Simulation summary

Compound & System & Method & Number of unpaired electrons (q = +1) & Number of unpaired electrons (q = -1) & Number of unpaired electrons (q = -2) & Number of unpaired electrons (q = -3) & Local magnetic moment on the P atom in charge state -2, within its PAW sphere [μ_B] \\
\hline
zircon (ZrSiO4) & P_Zr & r²SCAN & 0.0 & 0.0 & 1 & 0.0 & 0.42 \\